Calculated properties

When monoclinic GdAuTe₂ (C2/m) is calculated with r2SCAN, the atomic volume is 31.8 Å³/atom.
When monoclinic NiTi₂O₂(PO₄)₂ (P2₁/c) is calculated with r2SCAN+U, the atomic volume is 11.5 Å³/atom.